DFT results

compound & space group & case & method & remark & result \\
\hline
Pt$_3$SSe$_5$ & - & P-on-S substitution (P$_{\mathrm{S}}$) in a sheet, 1/4 substitution & HSEsol & - & calculated gap between filled and empty levels 0.957 eV; net spin moment of the cell 1 μB; largest spin moment on one atom 0.225 μB \\
Pb2CuTeO6 & I4/m & N substituting for O (1-fold site), 1 in 30 & hybrid DFT (HSE06) & - & calculated gap between filled and empty levels 0.000 eV; net spin moment of the cell 6 μB; largest spin moment on one atom 0.771 μB \\
CdSSeZn & Cm & neutral native Cd interstitial (Cd$_{\mathrm{i}}$), 36-atom supercell & rSCAN & - & calculated gap between filled and empty levels 0.029 eV \\
Mo$_2$SeTe$_3$ & P3m1 & neutral Se vacancy (V$_{\mathrm{Se}}$), 24-atom supercell & B3LYP & doubtful: the run may have ended in a false, metastable or unconverged electronic or spin state & calculated gap between filled and empty levels 0.000 eV; net spin moment of the cell 0.500 μB; largest spin moment on one atom 0.170 μB \\
Ag2GeWSe6 & R3 & - & DFT (PBEsol) & - & calculated gap between filled and empty levels 0.000 eV \\
erlichmanite (OsS$_2$) & - & Ta-on-Os substitution (Ta$_{\mathrm{Os}}$), 25% Ta doping & hybrid DFT (HSE06) & - & calculated gap between filled and empty levels 0.000 eV \\
HfS$_2$Se$_2$Sn & P3m1 & neutral Sn antisite on the S site (Sn$_{\mathrm{S}}$) (next to 3 Sn), 24-atom supercell & HSEsol & - & calculated gap between filled and empty levels 0.000 eV \\
MgZnTe2 & Pmn21 & neutral Zn-on-Te antisite (next to 3 Mg and 1 Zn), 32-atom cell & HSE06@PBE & - & calculated gap between filled and empty levels 1.350 eV \\
SbScSnTe$_4$ & R3m & P-on-Te substitution (P$_{\mathrm{Te}}$) (next to 3 Sc and 3 Sn), 1/16 substitution & optB88-vdW & - & calculated gap between filled and empty levels 0.000 eV \\
AlAsPTl & P3m1 & neutral native Tl interstitial (Tl$_{\mathrm{i}}$), 36-atom supercell & DFT (PBEsol) & - & calculated gap between filled and empty levels 0.000 eV \\
TiPb2S6 & P-3m1 & Ga substituting for Pb, 1 in 8 & PBE+D3(BJ) & - & calculated gap between filled and empty levels 0.000 eV \\
As$_2$Cd$_2$Sr & P$\bar{3}$m1 & ε$_{biaxial}$ = +1.2%, strain plane (0001) in the ordered-cell basis & DFT (PBEsol) & - & calculated gap between filled and empty levels 0.129 eV \\
Ge$_3$Si$_5$ & R3m & Bi-on-Ge substitution (Bi$_{\mathrm{Ge}}$) (site 2 of 3), 1/12 substitution & RPBE & - & calculated gap between filled and empty levels 0.000 eV \\
Bi$_2$ClLuO$_4$ & P4/mmm & Ti-on-Bi substitution (Ti$_{\mathrm{Bi}}$), 25% Ti doping & r²SCANh & - & calculated gap between filled and empty levels 1.613 eV; net spin moment of the cell 1 μB; largest spin moment on one atom 0.785 μB \\
C$_3$Ga$_4$ & R$\bar{3}$m & neutral native C interstitial (C$_{\mathrm{i}}$), 28-atom supercell & DFT (PBE) & - & calculated gap between filled and empty levels 0.000 eV \\
InGa3As3Sb & Cm & C substituting for As (next to 2 Ga and 2 In), 5.56% C & DFT (PBEsol) & - & calculated gap between filled and empty levels 0.000 eV \\